formula & symmetry & case & functional & result \\
\hline
Si3C2Ge & Cmc21 & under 8 GPa & GGA-PBEsol & lattice constant a 2.986 Å; lattice constant b 19.92 Å; lattice constant c 5.004 Å; density 4.036 g/cm³; mean distance to the nearest neighbour 1.949 Å; shortest distance from C to its first shell of neighbours 1.845 Å \\
ZrHfSi2O8 & I-4m2 & - & r²SCAN & volume 10.9 Å³ per atom \\